Simulation summary

GGA-PBEsol gives a single Zn adatom at a type-A step edge (square microfacet) of Os(0001) (remark: the same calculation in r2SCAN+rVV10 missed its lab check on metal adatoms) an adsorption energy at the step's foot, from the free atom (negative if bound) of -2.866 eV. r2SCAN+rVV10 predicts that a single Sn adatom at a B step (with a triangular microfacet) of Ir(111) (remark: this method missed its lab check on metal adatoms; the program warned about an electronic state) has an adsorption energy at the step's foot, from the free atom (negative if bound) of -5.786 eV. r2SCAN+rVV10 predicts that an isolated Rh atom adsorbed at the B-type ledge of Au(111) (triangular microfacet geometry) (remark: this method missed its lab check on metal adatoms; the adatom is metastable, as it's lower once it enters or rearranges the surface; functionals disagree on its spin) has an adsorption energy at the step's foot, from the free atom (negative if bound) of -4.036 eV.